Calculated properties

According to PET-OMAD-S (machine-learned potential), a neutral Ti-on-Mo antisite (site 1 of 2) in WTiMo2Te8 (space group No. 25) (relative to the pure elements, supercell of 24 atoms) (remark: doubtful: it includes the strain energy of another functional's geometry) has a defect formation energy of -1.07 eV.
At the DFT-PBE level, a neutral Ca-on-Mg antisite in CaMg2As2 (space group No. 164) (relative to the pure elements, supercell of 30 atoms) shows a defect formation energy of -0.20 eV.
According to MACE-MPA-0 (machine-learned potential), a neutral Ge vacancy in Cu2Sb-type MnAlGe (space group No. 129) (relative to the pure elements, supercell of 24 atoms) has a defect formation energy of 2.22 eV.
At the DFT-PBEsol level, a neutral C interstitial in NiAl (space group R-3m) (32-atom cell, Ni-rich) (remark: doubtful: it includes the strain energy of another functional's geometry) shows a defect formation energy of 1.36 eV.
At the DFT-PBE level, a neutral H interstitial in lonsdaleite Si (relative to the pure elements, supercell of 36 atoms) shows a defect formation energy of 1.52 eV.
At the DFT-PBEsol level, a neutral Zn vacancy (12-fold site) in SrZn13 (space group No. 226) (28-atom cell, Sr-rich growth conditions) shows a defect formation energy of -0.07 eV.
At the revPBE level, a neutral Au-on-Mg antisite in CsCl-type MgAu (32-atom cell, Mg-rich growth conditions) shows a defect formation energy of 2.17 eV.
At the DFT-PBE level, a neutral Ge vacancy (next to 4 Ge) in Ge2Si (space group Cm) (30-atom cell, Ge-rich) shows a defect formation energy of 2.66 eV.